DFT results

Q: What does HSE give for an yttrium-for-hafnium substitution next to a missing oxygen atom in monoclinic HfO2 (charge 0, spin 1/2, on the O site with 3 Hf at a mean 2.08 Å, about C1 symmetry, nucleus: Hf with 6 O at 2.03 to 2.22 Å, with the most spin) (remark: hardly checked against measurements for such a metal; the orbital term is left out, and may be large; the isotropic part lacks core polarization)?
A: The principal component of A(¹⁷⁷Hf) with the smallest absolute value is 156 MHz, the intermediate-magnitude principal value of the ¹⁷⁷Hf hyperfine tensor is 161 MHz and the largest-magnitude principal value of the ¹⁷⁷Hf hyperfine tensor is 201 MHz.